DFT results

Formula & Space group & Case & Theory & Surface energy σ [J/m^2] & observed \\
\hline
NaCl-type ScBi & - & (001)-oriented surface, thickness t = 5.9 Å & PET-OMat-S (machine-learned potential) & 0.44 & - \\
InGaP$_2$ & P3m1 & (11$\bar{2}$0)-oriented surface, thickness t = 10.0 Å & DFT-r2SCAN & 0.64 & - \\
θ-Al2O3 & C2/m & (100) surface, 11.5 Å film & DFT-PBEsol & 0.75 & Al2O3 (phase not stated): mean surface energy 0.905 J/m² (face) \\
AlWMo & I4mm & (100) surface, 4.8 Å film & PET-OMat-S (machine-learned potential) & 2.79 & - \\